Simulation summary

At the r2SCAN level, a neutral carbon vacancy defect (next to 6 Ti) in Ti3VSi2C2 (space group P3m1) (32-atom cell, chemical potentials of the pure elements) shows a defect formation energy of 2.96 eV.